Formula  Symmetry  Method  Result
Cs₂Ag₂NpSe₄  C2/m, no. 12  r²SCAN+rVV10  m_e* along b 4.5 m_0; electron effective mass at 8° from the normal to the bc plane 5.8 m_0; electron effective mass at 8° from the c axis 14 m_0
NaAg₂ThCl₈  P2/m, no. 10  r²SCAN+rVV10  m_e* along b 4.9 m_0; electron effective mass at 20° from [101] 16 m_0
Sr₂MgS₃  P3̄m1, no. 164  r2SCAN  m_e* in the ab plane 0.43 m_0; electron mass parallel to the c-axis 0.49 m_0
BaMo(BO₃)₂  P1̄, no. 2  r²SCAN+U  electron effective mass along a direction 3° from [100] 1.2 m_0; conduction-band effective mass 28° off the ac-plane normal 13 m_0; conduction-band effective mass at 13° from the normal to the (001) plane 33 m_0
Ca(SCN)₂·2H₂O  Pnma, no. 62  r²SCAN+rVV10  m_e* along b 1.3 m_0; electron mass parallel to the c-axis 3.5 m_0; electron effective mass m_e* along the a direction 12 m_0
KLiSi₂O₅  P2₁, no. 4  r2SCAN  electron effective mass at 11° from the c axis 0.49 m_0; m_e* along b 0.51 m_0; electron effective mass at 11° from the normal to the bc plane 0.54 m_0
Ca₂YAgS₄  P2/m, no. 10  r2SCAN  m_e* along b 0.33 m_0; electron effective mass along [101] 0.37 m_0; electron effective mass along [101̄] 12 m_0
IrP₃O₉  Cc, no. 9  r2SCAN  m_e* along b 10 m_0; electron effective mass at 13° from the normal to the bc plane 15 m_0; electron effective mass at 13° from the c axis 20 m_0
C16H8Cl2N6NiO4  P-1  r²SCAN+rVV10  electron effective mass along a direction 3° from [100] 2.2 m_0; conduction-band effective mass 3° off the ac-plane normal 12 m_0
ordered Cs₀.₅K₀.₅SbO₂  C2, no. 5  r2SCAN  m_e* along b 0.83 m_0; electron effective mass at 3° from the c axis 0.84 m_0; electron effective mass at 3° from the normal to the bc plane 1.3 m_0
MgMoO₄·H₂O  P1̄, no. 2  r2SCAN  electron effective mass at 41° from the c axis 3.6 m_0; electron effective mass at 28° from the normal to the bc plane 5.7 m_0; conduction-band effective mass at 45° from the normal to the (001) plane 18 m_0
CsRu(AsO₄)₂  P3̄, no. 147  r2SCAN  m_e* in the ab plane 3.4 m_0